DFT results

At the HSE06, with the vacuum from r2SCAN+rVV10 level, the (110) surface of sulvanite Cu3NbTe4 (P-43m) shows an ionisation energy calculated with HSE06 of 4.89 eV and a HSE06 electron affinity of 3.35 eV.